compound	symmetry	case	functional	cell length a [angstrom]	lattice constant c [angstrom]	crystal density [g cm⁻³]	mean nearest-neighbor separation [angstrom]	shortest center-to-vertex distance in the K coordination polyhedron [angstrom]	longest K bond length in the first coordination shell [angstrom]
K₂TaNbO₆	No. 160	-1.5% biaxial strain in the (11-20) plane	r2SCAN	5.615	13.69	5.899	2.094	2.725	2.862